With DFT-PBEsol, we obtain for PbSn2ZnSe2S2 (space group P1) a mixing enthalpy with respect to Cm PbSn2ZnS4 and Cm PbSn2ZnSe4 of 6.339 meV atom⁻¹.